Computed values

Sn<sub>2</sub>F<sub>3</sub>Cl [Cmcm] by GGA-PBEsol → electron band mass 0.62 m_0
Li<sub>12</sub>BiSb<sub>3</sub> [Pm-3m] by GGA-PBEsol → electron band mass 0.32 m_0
LiFeO<sub>6</sub>Cl [P312] by LDA+U (remark: doubtful) → electron band mass 2.65 m_0
Ca2PtSe [R-3m] by TASK → electron band mass 0.25 m_0
Ba<sub>4</sub>Zn<sub>2</sub>SbAsBi<sub>2</sub> [Cm] by r²SCAN (remark: doubtful: the gap is so narrow that the bands may be inverted) → electron band mass 0.68 m_0
CdHg2Zn2Se5 [R3m] by r2SCAN+D3(BJ) → electron band mass 0.05 m_0
SrCF [C2/m] by r²SCAN → electron band mass 0.88 m_0
InSbO<sub>3</sub> [Pna2<sub>1</sub>] by GGA-PBEsol → electron band mass 1.10 m_0